First-principles data

HSE06 predicts that La1 Ru2 in Fd-3m (constrained to the LaCo2 lattice) (remark: without LO-TO splitting) has an ω_max(Γ) of 246 1/cm.
HSE06+D3(BJ) predicts that Br2 Si1 Y2 in R-3m has a formation energy of -1.73 eV atom⁻¹.
HSE06 predicts that Hg1 O1 in I4/m has a calculated smallest direct gap of 2.558 eV.
GW (G0W0 from HSE06) predicts that Ba1 O1 in P63/m has a calculated smallest direct gap of 3.044 eV. Experiment gives Ba1 O1 (NaCl type, Fm-3m) a smallest direct gap of 3.98 eV (single crystal, 2 K, direct gap at X point).
PET-OMat-S+D3(BJ) (machine-learned potential) predicts that Ag3 K2 Na1 Sb2 in R-3m has a cell volume per atom of 28.4 Å³/atom.
HSE06 predicts that Ba1 Pd2 Sn2 in C2/m has a calculated E_g of 0.00 eV.
rev-vdW-DF2 gives Br6 Cd1 Li2 Sn1 in R3 (+1.5% isotropic strain within the (10-10) plane) a cell volume per atom of 28.2 Å³/atom.
r2SCAN gives Ba1 I1 O6 Rb1 Sr1 in R3 (remark: without LO-TO splitting) an ω_max(Γ) of 696 1/cm.
r2SCAN+D3(BJ) gives BaMg2O3 in Immm (at 8 GPa) a low-frequency dielectric constant of 12.4.
HSE06 predicts that MgPd2Ga in Cmcm has a calculated E_g of 0.00 eV.
r2SCAN gives Mg2 Ru1 Sc2 in I4/mmm a cell volume per atom of 20.6 Å³/atom.
r2SCAN predicts that Pt2CdB in P-3m1 (remark: doubtful: it relaxed to a cell whose proportions differ from the given one's by over 8%; without LO-TO splitting) has an ω_max(Γ) of 475 1/cm.
WC predicts that Al1 H1 Na1 P1 in P63mc has a formation energy of -0.47 eV atom⁻¹.
HSE06 gives ThCr2Si2-type BaRu2As2 (remark: doubtful: it includes the strain energy of another functional's geometry) a formation energy of -0.86 eV atom⁻¹.
PBEsol predicts that MgAu2ZnAl in P3m1 has a compression modulus of 101 GPa.
r2SCAN predicts that Ta2AgF12 in P-1 (remark: doubtful: it includes the strain energy of another functional's geometry) has a formation energy of -3.03 eV atom⁻¹.